Simulation summary

r2SCAN+rVV10 gives Rb2CuBr5 [#107] a bulk modulus of 18 GPa.
Boltzmann equation in r2SCAN gives scheelite-type BaWO4 a share of the lattice thermal conductivity that is tunnelling between modes at 300 K by the Boltzmann equation in r2SCAN of 8.58 %, a ratio of the lattice thermal conductivity in r2SCAN at 300 K in the best direction to that in the worst of 1.19, a lattice thermal conductivity in r2SCAN at 300 K in the worst direction of 2.22 W/(m K), a mean width of the phonons, as a share of their frequency, in r2SCAN at 300 K of 2.5 % and a mean lattice thermal conductivity at 300 K by the Boltzmann equation in r2SCAN of 2.49 W/(m K). In the lab, it shows a thermal conductivity of 3 W/(m K) (single crystal, 298 K).
Meep, on r2SCAN predicts that LaNi2AsN [#63] has a wire-grid extinction ratio at 365 nm of 18.2 dB and a wire-grid transmittance at 365 nm of 65 %.
r²SCAN predicts that KCdAs [P4/nmm] has a magnetic moment of 0.00 μB/atom.
DD-RSH-CAM with spin-orbit coupling predicts that KAsTeO6 [#149] has a theoretical excess of the least direct gap over the band gap by DD-RSH-CAM of 0.13 eV.
r²SCAN predicts that Ru2CuAl3 [#65] has a bulk modulus of 190 GPa.
HSE06 gives Mg2AgAlPo4 [#121] a theoretical least direct gap of 1.19 eV.
r²SCAN predicts that CaAg2Ge2 [#139] has a shear modulus of 33 GPa and a Young's modulus of 86 GPa.
r²SCAN gives PbLa4Se3 [I4/mmm] a formation energy of -1.91 eV/atom.
HSEsol, of the electrons alone, at long wavelengths gives cubic Na3SbSe4 [I-43m] a birefringence of 0.000 and a refractive index of 2.288.
r²SCAN predicts that the (01-12) face of Sr3Ga2O6 [#166] (remark: perhaps lowered by a distortion) has a surface energy of 1.01 J/m2.
PBEsol gives the (111) face of VPd6Al [#123] a work function of 4.77 eV.
r²SCAN predicts that HfZr2Ni [#63] has a density of 8.88 g/cm³, an energy above competing phases of 21 meV/atom, a cohesive energy of 5.83 eV/atom and a states at Fermi level of 1.09 per eV per atom.
r²SCAN predicts that Sc2Fe3Ir [#166] has a largest atomic moment of 2.75 μB, a magnetisation of 0.84 T, a size of the spin polarisation at Fermi level of 29 % and a lead of parallel spins over the best other order of 176 meV per magnetic atom.
HSE06 gives Y3ScO6 [#206] a theoretical band gap of 5.40 eV.
r²SCAN predicts that the (001) face of Ta3C2O [#12] has a surface energy of 1.57 J/m2.
HSE06 predicts that orthorhombic GeS2 [#43] has a theoretical band gap of 3.53 eV. In the lab, GeS2 (amorphous, glass) shows an optical gap of 3.2 eV (approximate).
Boltzmann equation in r2SCAN gives sulvanite-type Cu3TaS4 [P-43m] a share of the lattice thermal conductivity that is tunnelling between modes at 300 K by the Boltzmann equation in r2SCAN of 1.91 %, a ratio of the best direction's lattice thermal conductivity to the worst's at 300 K by the Boltzmann equation in r2SCAN of 1.00, a lattice thermal conductivity in its worst direction at 300 K by the Boltzmann equation in r2SCAN of 4.93 W/(m K), a mean width of the phonons, as a share of their frequency, at 300 K by the Boltzmann equation in r2SCAN of 2.38 % and a mean lattice thermal conductivity at 300 K by the Boltzmann equation in r2SCAN of 4.93 W/(m K).
r2SCAN+rVV10 predicts that CuIn2AsSe2 [#119] has a theoretical band gap of 0.00 eV.
r2SCAN+U predicts that Ni2IO6 [#5] has a density of 5.99 g/cm³ and an energy above competing phases of 5 meV/atom.
r²SCAN gives Ho3Tm2S6 [#12] a shear modulus of 54 GPa and a Young's modulus of 134 GPa.
r2SCAN0 predicts that LaYO2(O2) [#8] has a formation energy of -3.19 eV/atom.
r²SCAN gives Tb4Se5 [I4/m] a shear modulus of 41 GPa and a Young's modulus of 102 GPa.
Boltzmann equation in r2SCAN gives β-Ca2SiO4 [P21/c] a share of the lattice thermal conductivity that is tunnelling between modes at 300 K by the Boltzmann equation in r2SCAN of 23.71 %, a ratio of the best direction's lattice thermal conductivity to the worst's at 300 K by the Boltzmann equation in r2SCAN of 1.31, a lattice thermal conductivity in its worst direction at 300 K by the Boltzmann equation in r2SCAN of 2.56 W/(m K), a mean width of the phonons, as a share of their frequency, at 300 K by the Boltzmann equation in r2SCAN of 2.71 % and a mean lattice thermal conductivity in r2SCAN at 300 K of 2.87 W/(m K).